Crystal & Space group & Case & Theory & Remark & ²⁹Si isotropic hyperfine coupling constant [MHz] & b(²⁹Si) (A∥ = a + 2b) [MHz] \\
\hline
zincblende GeSi & F-43m, #216 & silicon-site cadmium, an ordered alloy, charge 0, spin 1, about C3v symmetry, nucleus: Si with 4 Ge at 2.36 to 2.41 Å, 2.36 Å from the atom with the most spin, mean of 3 alike & DD-PBE0 on HSE06 geometries & the ground state is unsure; probably depends on the cell's size; the isotropic part lacks core polarization & 2.76 & -0.68 \\
4H-SiC & P63mc & vanadium (V, which isn't a vacancy) on Si's site next to a vacancy of C, 4H polytype, charge -2, spin 1/2, on the hexagonal site of C and the quasi-cubic site of Si, about Cs symmetry, nucleus: Si with 4 C at 1.85 to 1.90 Å, 2.99 Å from the atom with the most spin, mean of 2 alike & hybrid DFT (HSE06) & the isotropic part lacks core polarization & -21.2 & -0.92 \\
diamond cubic Si & Fd-3m, #227 & magnesium in an interstitial position, charge +1, spin 1/2, about Td symmetry, nucleus: Si with 4 Si at 2.36 Å, 7.09 Å from the atom with the most spin, mean of 4 alike & PBEsol on HSE06 geometries & probably depends on the cell's size; sensitive to the k-mesh; rough, as it's sensitive to the k-mesh; the isotropic part lacks core polarization & -8.26 & -0.07 \\
quartz (O2Si) & P3221, #154 & silicon-site technetium, charge -1, spin 2, about C2 symmetry, nucleus: Si with 4 O at 1.58 to 1.63 Å, 3.19 Å from the atom with the most spin, mean of 2 alike & hybrid DFT (HSE06) & the isotropic part lacks core polarization & -5.81 & -0.68 \\
sinoite (N2OSi2) & - & oxygen on the nitrogen site complexed with silicon-site aluminum, charge +1, spin 1/2, about C1 symmetry, nucleus: Si with 1 O at 1.60 Å and 3 N at 1.70 to 1.76 Å, 1.76 Å from the atom with the most spin & PBEsol on HSE06 geometries & the isotropic part lacks core polarization & 14.0 & -0.11 \\